Computed values

O2 S1 Se1 Sr2 (Cc)
functional: GGA-PBEsol
remark: doubtful: the cells may differ in a second way, such as a distortion that only some of them made, so their differences needn't come from the stated change
density: 4.213 g/cm³
mean distance to the nearest neighbour: 2.016 Å

Cu2 O6 W1 Zr1 (R$\bar{3}$)
functional: GGA-PBEsol
density: 7.403 g/cm³
mean distance to the nearest neighbour: 1.961 Å
lattice constant a: 5.196 Å
lattice constant c: 14.34 Å
mean distance from the Cu site to its first shell of neighbours: 2.255 Å

Al1 As6 Ga1 In4 (P3m1)
functional: GGA-PBEsol
density: 5.283 g/cm³
mean distance to the nearest neighbour: 2.551 Å
lattice constant a: 4.193 Å
lattice constant c: 20.75 Å
mean distance from the As site to its first shell of neighbours: 2.575 Å

InGaSc2N4 (P-42m)
functional: GGA-PBE
density: 4.816 g/cm³
mean distance to the nearest neighbour: 2.056 Å
lattice constant a: 4.871 Å
lattice constant c: 4.802 Å
mean distance from the Sc site to its 4 nearest neighbours: 2.104 Å